DFT results

Compound & System & Functional & Remark & Arrhenius activation energy of the reaction from the adsorbed state (250 °C) [eV] & Log10 of the rate constant of the reaction from the adsorbed state in s⁻¹ (250 °C) \\
\hline
amorphous Al2O3 bearing 7.2 fluorine atoms per square nanometer & reaction Hf(NEtMe)4 → Hf(NEtMe)3* + NEtMe* (Hf(NEtMe)4 = tetrakis(ethylmethylamido)hafnium), supercell area 2.22 nm², p_gas = 10 Pa & transition-state theory on ωB97M-V//r2SCAN+rVV10 & r2SCAN+rVV10 missed its lab check on sticking probabilities; includes a rearrangement of the surface; one patch of a glass that a learned potential made; the slab has a lower form & 0.89 & 4.1 \\